Computed values

r2SCAN+rVV10, harmonic gives ilmenite-type LiAsO3 (element: Li) a one-dimensional root-mean-square displacement of lithium at 298 K from r2SCAN of 0.112 angstrom.